Bi<sub>3</sub>SbSe<sub>6</sub>, freestanding sheet by GGA-PBE (remark: doubtful) => electron affinity χ 5.12 eV
ordered MoSe<sub>0.5</sub>S<sub>1.5</sub>, freestanding sheet by HSE03 (remark: doubtful) => electron affinity χ 3.67 eV
vanadium(III) oxide chloride, freestanding sheet, +2% biaxial strain in its plane by HSE (remark: doubtful: this k-mesh is coarse for a metal) => electron affinity χ 4.76 eV
Hf2Se3S, sheet by HSE06@PBE => electron affinity χ 4.70 eV